First-principles data

Formula  Space group  Theory  Long-time d-shell moment in the paramagnet (maximum over sites) [μB]  max. instantaneous d moment [μB]  Mass enhancement factor
Co3Cu  P6_3/mmc  PBEsol+DMFT  0.985  1.645  2.891